Simulation summary

Ga2Na8O7 (#14), Mg_Ga center, on the 4e position, fractional coordinates 0.19, 0.72, 0.15 by r²SCAN with HSE06 band edges (remark: further charges may be stable) → trap level E_t − E_v (−/0) 1.94 eV, trap depth E_c − E_t (−/0) 2.04 eV
GaAg2BO4 (#82), Be_B center by r²SCAN with HSE06 band edges (remark: further charges may be stable) → trap level E_t − E_v (−/0) 1.21 eV, trap depth E_c − E_t (−/0) 0.87 eV
DyAl3Cl12 (P3112), Ti on Al's site, site 6c at 0.03 0.44 0.27 by HSE (remark: 4f levels left out) → trap level E_t − E_v (0/+) 2.13 eV, trap depth E_c − E_t (0/+) 3.58 eV, trap level E_t − E_v (−/0) 5.43 eV, trap depth E_c − E_t (−/0) 0.27 eV
magnesium telluromolybdate (#18), Sb_Te center by HSE → trap level E_t − E_v (−/+) 2.09 eV, trap depth E_c − E_t (−/+) 2.10 eV
Hf3O3N2 (#63), Nb_Hf center, 8f site at (0, 0.14, 0.56) by HSE (remark: further charges may be stable) → trap level E_t − E_v (0/+) 3.01 eV, trap depth E_c − E_t (0/+) 1.57 eV, trap level E_t − E_v (−/0) 3.57 eV, trap depth E_c − E_t (−/0) 1.01 eV, trap level E_t − E_v (3−/−) 4.31 eV, trap depth E_c − E_t (3−/−) 0.26 eV
AgYSe2 (#19), Mg_Y center by r²SCAN with HSE06 band edges → trap level E_t − E_v (−/0) 0.03 eV, trap depth E_c − E_t (−/0) 2.03 eV
matlockite-type strontium fluorochloride, V_F center by r²SCAN with HSE06 band edges → trap level E_t − E_v (0/+) 5.35 eV, trap depth E_c − E_t (0/+) 2.02 eV, trap level E_t − E_v (−/0) 6.91 eV, trap depth E_c − E_t (−/0) 0.46 eV
Au2BaO4 (#88), V_Au center by r²SCAN with HSE06 band edges → trap level E_t − E_v (3−/2−) 2.32 eV, trap depth E_c − E_t (3−/2−) 0.78 eV
Zn2TeSe (#156), F_Te center by r²SCAN+rVV10 with HSE06 band edges → trap level E_t − E_v (−/+) 1.19 eV, trap depth E_c − E_t (−/+) 0.31 eV
KZrHP2O8 (#13), V_H center by HSE → trap level E_t − E_v (0/+) 1.30 eV, trap depth E_c − E_t (0/+) 4.87 eV, trap level E_t − E_v (−/0) 1.37 eV, trap depth E_c − E_t (−/0) 4.81 eV
Sn(SeO3)2 (P21/c), Al on Sn's site by HSE (remark: further charges may be stable) → trap level E_t − E_v (−/0) 0.61 eV, trap depth E_c − E_t (−/0) 4.34 eV
BaZnPF (P4/nmm), Zn vacancy by HSE → trap level E_t − E_v (2−/0) 0.28 eV, trap depth E_c − E_t (2−/0) 0.94 eV
NbSbO4 (#33), Cl_O center, at (0.08, 0.7, 0.44), Wyckoff 4a by HSE (remark: further charges may be stable) → trap level E_t − E_v (0/+) 3.13 eV, trap depth E_c − E_t (0/+) 0.59 eV
rutile tin dioxide, V_O–Ta_Sn complex by PBE0 → trap level E_t − E_v (+/3+) 2.65 eV
alpha-platinum dioxide (#186), V_O center, at (0, 0, 0.11), Wyckoff 2a by r²SCAN+rVV10 with HSE06 band edges → trap level E_t − E_v (−/0) 2.29 eV, trap depth E_c − E_t (−/0) 0.75 eV, trap level E_t − E_v (2−/−) 2.90 eV, trap depth E_c − E_t (2−/−) 0.15 eV
tetragonal barium peroxide, Cl_O center by HSE (remark: further charges may be stable) → trap level E_t − E_v (−/+) 1.90 eV, trap depth E_c − E_t (−/+) 1.92 eV
BeHgSe2 (#33), Hg_Se center, at (0.11, 0.15, 0.6), Wyckoff 4a by r²SCAN with HSE06 band edges → trap level E_t − E_v (−/0) 1.90 eV, trap depth E_c − E_t (−/0) 0.01 eV
CdSbS2Cl (#62), V_Cl center by r²SCAN with HSE06 band edges (remark: further charges may be stable) → trap level E_t − E_v (−/+) 1.79 eV, trap depth E_c − E_t (−/+) 0.61 eV
B-type Sc2O3 (C2/m), O vacancy, site 4i at 0.03 0 0.66 by r²SCAN with HSE06 band edges (remark: further charges may be stable) → trap level E_t − E_v (+/2+) 3.55 eV, trap depth E_c − E_t (+/2+) 1.68 eV, trap level E_t − E_v (0/+) 4.04 eV, trap depth E_c − E_t (0/+) 1.19 eV
Ca2ZnO3 (Cmc21), Li on Ca's site by HSE (remark: further charges may be stable) → trap level E_t − E_v (0/+) 0.63 eV, trap depth E_c − E_t (0/+) 3.44 eV, trap level E_t − E_v (−/0) 0.67 eV, trap depth E_c − E_t (−/0) 3.40 eV
α-gallium nitride, H_i–Fe_Ga complex by r²SCAN → trap level E_t − E_v (0/+) 1.03 eV
ferroelectric orthorhombic hafnium oxide, Si_Hf–Al_Hf complex by r²SCAN → trap level E_t − E_v (−/0) 0.34 eV, trap level E_t − E_v (3−/−) 4.39 eV
VMgCuO4 (#63), v_V center by HSE (remark: further charges may be stable) → trap level E_t − E_v (2−/−) 1.06 eV, trap depth E_c − E_t (2−/−) 1.58 eV, trap level E_t − E_v (3−/2−) 2.19 eV, trap depth E_c − E_t (3−/2−) 0.45 eV, trap level E_t − E_v (4−/3−) 2.59 eV, trap depth E_c − E_t (4−/3−) 0.05 eV
Mg2SrN2 (#164), S_N center by HSE → trap level E_t − E_v (0/+) 2.90 eV, trap depth E_c − E_t (0/+) 0.01 eV